Calculated properties

With r²SCAN, we obtain for Hf2TiSiO8 in I-4m2, no. 119 (3 GPa) a volume per atom of 11.3 Å³/atom. Calculations on Sr2ThCu2S5 in C2/m with r²SCAN yield a volume per atom of 22.5 Å³/atom. With optPBE-vdW, we obtain for Y4Sc2C3 in C2/m, no. 12 a volume per atom of 21.3 Å³/atom. With PBEsol, we obtain for PbSnTeSe in P21/m a volume per atom of 29.7 Å³/atom. With TM, we obtain for MgLaPd2Al in I-4m2, no. 119 a volume per atom of 20.2 Å³/atom. Calculations on BaSrSeSO8 in P3m1, no. 156 (under biaxial strain of -0.5% in the (10-10) plane) with PET-OMAD-S (machine-learned potential) yield a volume per atom of 17.6 Å³/atom. With r²SCAN, we obtain for Nb2In in I4/mmm, no. 139 a volume per atom of 19.4 Å³/atom. Calculations on Mo2CuRh in P4/mmm, no. 123 with LDA yield a volume per atom of 13.6 Å³/atom.